Calculated properties

crystal  symmetry  system  theory  remark  result
orthorhombic intermetallic TiRuAuPt  Pmmm  -  AM05  -  mean density of states in a window of roughly ±0.2 eV centred on EF 0.669 states/eV per atom; average band velocity magnitude at EF 3.342 10⁵ m/s
tetragonal intermetallic MoCuFeAl  P4mm  -  mBEEF  -  mean density of states in a window of roughly ±0.2 eV centred on EF 0.566 states/eV per atom; average band velocity magnitude at EF 3.532 10⁵ m/s
tetragonal barium chromium nickel arsenide BaCrNiAs2  I-4m2  (100) in-plane biaxial strain of +3.6%, no out-of-plane cell relaxation  DFT-PBEsol  -  mean density of states in a window of roughly ±0.2 eV centred on EF 0.552 states/eV per atom; spin polarization near EF 71.02 %; largest atomic spin magnetic moment 2.215 μ_B; E_strain 25.12 meV per atom; average in-plane normal stress (+ tensile, − compressive) 5.165 GPa
orthorhombic intermetallic Ti3Rh  Cmcm  -  vdW-DF  -  mean density of states in a window of roughly ±0.2 eV centred on EF 1.072 states/eV per atom
cubic intermetallic YCuPdIn  F-43m  -  DFT-r2SCAN  -  mean density of states in a window of roughly ±0.2 eV centred on EF 0.546 states/eV per atom; average band velocity magnitude at EF 5.874 10⁵ m/s; Drude plasma energy ħω_p averaged over directions 5.345 eV; (ρλ)_avg over directions 11.09 10⁻¹⁶ Ω m²
trigonal SnSiGe2  P3m1  -  WC  -  mean density of states in a window of roughly ±0.2 eV centred on EF 0.100 states/eV per atom
hexagonal intermetallic NbIrCo  P6_3/mmc  under 8 GPa  TM  -  mean density of states in a window of roughly ±0.2 eV centred on EF 0.744 states/eV per atom
LaYCu2Ge2  P-3m1  -  DFT-HSE06  -  mean density of states in a window of roughly ±0.2 eV centred on EF 0.191 states/eV per atom
tetragonal intermetallic TiNbMoZn  P4mm  -  rev-vdW-DF2  -  mean density of states in a window of roughly ±0.2 eV centred on EF 0.846 states/eV per atom; average band velocity magnitude at EF 2.820 10⁵ m/s
trigonal intermetallic Pt2Al3  P-3m1  -  DFT-r2SCAN  -  mean density of states in a window of roughly ±0.2 eV centred on EF 0.164 states/eV per atom; G_Hill 86.59 GPa; Young's modulus E in the Hill approximation 222.2 GPa; elastic constant C11 274.3 GPa; elastic constant C12 117.2 GPa; elastic constant C13 109.0 GPa
orthorhombic intermetallic Sc3Ir2Ag  Cmmm  -  DFT (LDA)  -  mean density of states in a window of roughly ±0.2 eV centred on EF 0.536 states/eV per atom
tetragonal intermetallic Pd5In2Cu  I4/mmm  -  WC  doubtful  mean density of states in a window of roughly ±0.2 eV centred on EF 0.443 states/eV per atom
Cd4Bi2O  I4/mmm  -  DFT-PBEsol  -  mean density of states in a window of roughly ±0.2 eV centred on EF 0.322 states/eV per atom
HfSnS2Se2  Cm  -4.5% uniaxial strain along [001]  DFT (LDA)  -  mean density of states in a window of roughly ±0.2 eV centred on EF 0.152 states/eV per atom
tetragonal zirconium palladium arsenide Zr2PdAs3  P-4m2  -  DFT-r2SCAN  -  mean density of states in a window of roughly ±0.2 eV centred on EF 0.371 states/eV per atom
tetragonal intermetallic Co2PtNi  I4/mmm  -1% (100) biaxial strain  AM05  -  mean density of states in a window of roughly ±0.2 eV centred on EF 1.165 states/eV per atom; average band velocity magnitude at EF 2.919 10⁵ m/s; spin polarization near EF -70.61 %; largest atomic spin magnetic moment 1.765 μ_B